1. In2GaAlP2As2 (Pm): DFT (PBE) volume 24.9 Å³ per atom
2. AuPdIn (F-43m): PET-OMAD-S (machine-learned potential) volume 20.3 Å³ per atom
3. Ag2TaNbO6 (R-3): DFT (PBEsol) volume 11.9 Å³ per atom
4. RuFeCS (Pmn21): DFT (PBEsol) volume 10.7 Å³ per atom